[RPBE//r2SCAN+rVV10] otherwise hydrogen-covered GaN(000-1) surface, reaction C2H5* + H* → C2H6(g) (recombinative desorption) at two neighbouring top atoms (N-C2H5 and N-H), θ_H = 0.75 ML, cell area 1.05 nm² (remark: r2SCAN+rVV10 missed its lab check on barriers; a spin crossing wasn't calculated): overall barrier height, largest energy difference between any state and a later, higher one, counting desorption = 3.51 eV
[LDA] monoclinic P21/c ZrO2 co-doped with La (3.12%) and V (3.12%) on the cation sublattice, 0 GPa, Zr30LaVO64 quasirandom supercell, single configuration: mean static k value at fixed strain = 21.4, lowest principal low-frequency permittivity at constant strain, electronic plus ionic = 17.1, intermediate principal clamped static permittivity ε^S = 22.7, largest principal static dielectric constant at fixed strain = 24.5
[r2SCAN+rVV10] otherwise H-covered Si(001)-2×1 with rebonded SB steps, reaction SiH2Br2(g) → SiH2Br* + Br* (dissociative adsorption) at two neighbouring rebonded atoms at a step's foot (bare Si and bare Si), 4.73 nm² cell: bond distance of the new Si-Si bond in the product state = 2.33 angstrom, interatomic distance of the newly created Br-Si bond in the reaction product = 2.25 angstrom
[RPBE] Zn monomer on bare RuO2(110), no chemical reaction with the support (remark: the same calculation in r2SCAN+rVV10 missed its lab check; the slab's magnetism may be an artefact): energy released on adsorbing a free atom from vacuum (positive if exothermic) = 0.50 eV
[rev-vdW-DF2] Co(EtCp)2 adsorbed on Si-terminated CoSi2(111) precovered with 6.1 Co per nm², lateral cell area: 1.49 nm²: net adsorbate charge (Bader partitioning of the electron density) = 0.06 e, ΔWF on adsorption = -1.35 eV, highest-frequency harmonic mode of the adsorbate = 3148 cm⁻¹
[PBEsol] Al0.75Sc0.25N, layered hexagonal, buckling suppressed by constraint, cation-site dopants Ca (8.33%) and Ti (8.33%), 0 GPa, Al28Sc12Ti4Ca4N48 quasirandom supercell, single configuration (remark: not checked against measurements): lattice constant a = 3.469 angstrom, c-axis length = 4.313 angstrom
[BEEF-vdW on rescaled rev-vdW-DF2 geometries] Ni/Si-terminated NiSi(010) slab with Nb substituted for one of its top-layer Si atoms, b < a < c setting (remark: the same calculation in rev-vdW-DF2 missed its lab check on pure metals): substitutional formation energy E_form (Nb supplied by solid niobium, Si removed to solid silicon) = 1.12 eV, energy of the impurity at this site relative to the same kind of site 5.0 Å deep (negative means more stable here) = -0.74 eV
[HSE06 on r2SCAN geometries] a-InGaO (In:Ga = 2:1), In atom (bonded to 5 O; to 6 O without the defect; 3.56 Å from the defect) at an O vacancy (charge +2; the missing O was bonded to 2 In and 1 Ga; nearest metals In at 2.0 Å, In at 2.1 Å, Ga at 2.4 Å, In at 2.9 Å and Ga at 3.4 Å) (remark: such values missed their lab check, which had only other elements; a learned potential made the glass; includes a lasting rearrangement of the glass): ¹¹⁵In nuclear quadrupole coupling constant (C_Q) = 289 MHz
[rev-vdW-DF2] reaction Cu(Cp)* → Cu(cyclo[CCHCHCHCH])* + H* on Al/Cu-terminated θ-CuAl2(101) (remark: this method missed its lab check): forward activation barrier from the adsorbed reactant = 1.43 eV
[LDA] polar o-HfO2 co-doped on the cation sublattice with Mg (3.12%) and Mo (3.12%), 0 GPa, Hf30MgMoO64 quasirandom supercell, single configuration: mean static k value at fixed strain = 22.2, ε11^S (static, a = long axis) = 20.0, static dielectric tensor component ε22 at constant strain = 24.2, static dielectric constant parallel to the polarization axis c at constant strain = 22.3
[ωB97M-V/SMD//B3LYP-D4] aqueous SiF3-CF3, before any attack on the bond shown by the dash: Wiberg bond order between the central Si and the leaving C = 0.72, intrinsic atomic orbital (IAO) charge on the Si center = 2.01 e, intrinsic atomic orbital (IAO) charge of the departing carbon = 0.57 e, E(HOMO) = -12.898 eV, energy of the lowest unoccupied molecular orbital (which may be diffuse) = 0.745 eV
[r²SCAN] NiAl [#221], scandium diffusion via vacancies, Al-site substitutional–vacancy pair, vacancy also on the Al site (remark: not checked against measurements; an upper bound; activation energies built on it missed their lab check): 3D migration barrier = 2.24 eV, E_saddle,max (solute hops) − E_min (solute–vacancy pair) = 1.24 eV
[transition-state theory on rev-vdW-DF2//r2SCAN+rVV10] otherwise clean InN(10-10), reaction GaCl2* → GaCl* + Cl* (decomposition of an adsorbed fragment; the group's Cl moves to a surface In atom that is three or more bonds from its site, and its Ga atom bonds to a surface N atom that is two bonds from its site) at two bonded surface atoms (In-H and N-GaCl2), 1.61 nm² cell (remark: r2SCAN+rVV10 missed its lab check on barriers; the surface rearranged as it relaxed): log10 k (s⁻¹) for barrier crossing from the initial state of the path, 400 °C = 11.3, log10 k (s⁻¹) for barrier crossing from the initial state of the path, 550 °C = 11.6, log10 k (s⁻¹) for barrier crossing from the initial state of the path, 700 °C = 11.8
[r2SCAN ΔSCF] AlN, silicon-on-aluminum substitution adjacent to a silicon-on-aluminum substitution (Si_Al–Si_Al), charge 0, atom: N with 1 Si at 1.71 Å and 2 Al at 1.86 Å, 1.7 Å from the defect (remark: such values missed their lab check): N 1s core-level binding energy shift from the defect-free crystal = -0.48 eV, N 1s initial-state CLS vs. defect-free bulk = -0.40 eV, core-hole screening component of the nitrogen 1s XPS chemical shift vs. the defect-free crystal = -0.08 eV
[RPBE] Σ43 (335)[1-10] symmetric tilt grain boundary in fcc Cu, T = 0 K, tension ⊥ GB, fixed transverse cell, 44-site bicrystal, min. width 2.5 Å, GB–GB distance 12 Å, E_cut = 450 eV (remark: not checked against measurements; the cell's two boundaries interact; usually a few % past an instability): theoretical strength σth (maximum normal stress in tension) = 13.6 GPa
[HSE06] N_Si + H near the SiO2/Si(001) interface (model 3), distance from interface 1 into the amorphous SiO2: 0.8 Å (remark: one site in one model; a metastable level; the passivant doesn't stay bonded at the defect; its depth differs with its charge; this method missed its lab check): ε(+2/+1) − E_VBM, Si = 0.08 eV
[RPBE//r2SCAN+rVV10] sixfold-coordinated site on the α-AlF3 (01-12) surface, reaction Al* + F* + Hhfac(g) → Al(hfac)* + HF(g) at a top Al atom (originally bonded to 6 F), A = 1.92 nm² per surface cell (remark: not checked against measurements): reaction energy of the ligand's uptake = 0.38 eV
[r2SCAN on r2SCAN+rVV10 geometries] germanium (100) surface in the 2×1 reconstruction with one hydrogen atom bonded to each dimer atom, surface Ge atom (bonded to H and 2 Ge, and to O of the adsorbate; level with the adsorbate-free surface's top heavy atom) beside reacted RuO4 (split into GeHO3Ru (with GeH from the slab, on Ge) and O (on Ge)), coverage 0.78 × 10¹⁴ cm⁻² (remark: other products may be lower): ground-state Bader charge of Ge = 0.93 e, Bader atomic charge q(Ge) in the core-hole final state, hole charge counted = 0.79 e
[rev-vdW-DF2//r2SCAN+rVV10] Hf(NMe2)4 adsorbed on hydroxylated monoclinic ZrO2(-111), with 2.3 terminal OH, 2.3 bridging OH and 2.3 H2O per nm², coverage 0.75 per nm², reacted: HfC8H25N4 (with H from the surface, on O and Zr) (remark: not checked against measurements; other products may be lower): reactive chemisorption energy, gas-phase reference (negative = exothermic) = -2.74 eV
[LDA] sphalerite-structure GaN:Cr (25 at.% of cations), 0 GPa, Ga36Cr12N48 quasirandom supercell, single configuration (remark: not checked against measurements): lattice constant a = 4.441 angstrom
[LAK with a full core hole on r2SCAN geometries] amorphous In-Ga-Zn oxide (In:Ga:Zn = 3:2:1), O atom (neighbours Ga at 1.85 Å (which has 4 O), In at 2.16 Å (6 O), Ga at 2.19 Å (5 O), In at 2.42 Å (6 O)), defect-free, quenched sample 6, 1 eV broadening, energy scale calibrated to ZnO's measured peak (remark: such values missed their lab check; a learned potential made the glass): O K-edge XANES onset energy at σ = 0.25 Mb = 531.93 eV, O K-edge XAS intensity-weighted average energy (IWAE, 528–548 eV) = 538.37 eV, energy of the 1st of 2 peaks in the oxygen K-edge X-ray absorption spectrum = 533.7 eV, energy of the 2nd of 2 peaks in the O K-edge XANES = 539.4 eV
[r²SCAN] a-InZnO (In:Zn = 1:5), O atom (bonded to 4 Zn; 3.19 Å from the defect) at interstitial H (charge -1; as a hydroxyl; nearest metals Zn at 2.4 Å, Zn at 2.6 Å, Zn at 2.7 Å, Zn at 2.9 Å and Zn at 3.0 Å) (remark: not checked against measurements; a learned potential made the glass; it may ionize in a larger cell; metals trap two of the electrons, and in HSE06 such forms are almost never as stable as charge +1; without the cell's charged background, about 0.2 eV higher per unit of positive charge; with the core hole its sign may differ): initial-state O 1s core-level shift (CLS) from the mean O binding energy in the defect-free film = 0.16 eV, initial-state O 1s core-level binding energy shift relative to the same atom in the defect-free structure = -0.03 eV
[B3LYP-D4/C-PCM] the aqueous cleavage of the Si-O bond of Si(CH3)(OH)2-OSiH3 (a cluster model of a low-k organosilicate) by F⁻, 1 further explicit water, etchant at 1 mol/L, associative path (remark: this method missed its lab check; with so few waters the barrier may be far off): free energy rise between the two structures that determine the ωB97M-V barrier (25 °C) = 59.8 kJ mol⁻¹
[r²SCAN] Cu2Al3 [#164], unsupported 1-nm-thick nanosheet with (0001) faces, made, 10 atomic layers thick, Al surface and Cu subsurface layers on each side, 0.95 Å apart before relaxation: relaxed interlayer spacing d_1,2 (layers numbered from the top) = 0.871 angstrom, relaxed interlayer spacing d_2,3 (layers numbered from the top) = 0.735 angstrom, relaxed interlayer spacing d_3,4 (layers numbered from the top) = 0.942 angstrom